First-principles data

[LDA] TiO2/SnO2 superlattice (anatase structure, (001) orientation), alternating layers 2 and 1 cation planes thick, mechanically free (remark: not checked against measurements): energy relative to 0.667 anatase TiO2 + 0.333 rutile SnO2 = 173.6 meV per formula unit